Computed values

* InAl$_{3}$Sb$_{4}$ (Pmm2, no. 25), uniaxial [100] strain of +1.6%, laterally clamped: DFT-PBEsol (remark: doubtful) mean electronic dielectric constant ε$_{∞}$ 13.32, n$_{avg}$ (long-wavelength limit, mean over directions) 3.650
* Mg2Zn3CdO6 (P1): DFT-r2SCAN mean electronic dielectric constant ε$_{∞}$ 3.906, n$_{avg}$ (long-wavelength limit, mean over directions) 1.976
* Mg$_{2}$Pb$_{3}$S$_{3}$Se$_{2}$ (R$\bar{3}$m, no. 166): DFT-PBEsol (remark: doubtful) mean electronic dielectric constant ε$_{∞}$ 11.47, average lattice thermal conductivity at room temperature 1.243 W/(m·K), κ$_{ph}$(300 K) perpendicular to the c axis 1.275 W/(m·K), c-axis lattice thermal conductivity at room temperature 1.178 W/(m·K), lattice thermal conductivity (κ$_{xx}$ + κ$_{yy}$ + κ$_{zz}$)/3 at room temperature with one isotope per element 1.247 W/(m·K), n$_{avg}$ (long-wavelength limit, mean over directions) 3.387
* KNaC$_{2}$N$_{2}$ (C2/c, no. 15): DFT-r2SCAN mean electronic dielectric constant ε$_{∞}$ 2.104, n$_{avg}$ (long-wavelength limit, mean over directions) 1.450 [lab value: KNaC2N2 (phase not stated): refractive index 1.465 (at 589 nm)]
* MgZnSSe (Cc, no. 9): DFT-r2SCAN mean electronic dielectric constant ε$_{∞}$ 4.854, n$_{avg}$ (long-wavelength limit, mean over directions) 2.203
* K2PdS2 (Cmc21): r²SCAN+D3(BJ)-ATM mean electronic dielectric constant ε$_{∞}$ 5.048, n$_{avg}$ (long-wavelength limit, mean over directions) 2.247
* PdF4 (Fdd2), +2.4% biaxial strain in the (001) plane: DFT-PBEsol (remark: doubtful) mean electronic dielectric constant ε$_{∞}$ 5.316, n$_{avg}$ (long-wavelength limit, mean over directions) 2.306
* Sr$_{2}$Al$_{2}$Si$_{2}$P$_{5}$N (P1, no. 1): DFT-PBEsol (remark: doubtful) mean electronic dielectric constant ε$_{∞}$ 9.561, n$_{avg}$ (long-wavelength limit, mean over directions) 3.092